Calculated properties

Cu2O(100) with 5.6 bridging OH per nm² (a model of copper's native oxide) versus amorphous SiO2 with 4.1 OH per nm², initial uptake of tricarbonyl(trimethylenemethane)ruthenium after the inhibitor butanethiol (100 Pa; a layer with a one-molecule gap in each cell wherever it stays), precursor at 10 Pa; transition-state theory on optB88-vdW//r2SCAN+rVV10 (no better than guessing on published processes) (remark: r2SCAN+rVV10 missed its lab check on sticking probabilities; first steps on ideal surfaces, not a film's selectivity; one patch of a glass that a learned potential made; the limits are for a further step that takes 1 s or no time; the reference surface relaxed to a lower form; the slab has a lower form; this approach missed its lab check on selectivity; uptake on oxidised Cu may be too low); lower limit of log10 of the uptake rate on oxidized Cu over that on SiO<sub>2</sub> at 250 °C: -33.3; lower limit of log10 of the uptake rate on oxidized Cu over that on SiO<sub>2</sub> at 350 °C: -27.9; upper limit of log10 of the uptake rate on oxidized Cu over that on SiO<sub>2</sub> at 250 °C: -31.0; upper limit of log10 of the uptake rate on oxidized Cu over that on SiO<sub>2</sub> at 350 °C: -23.9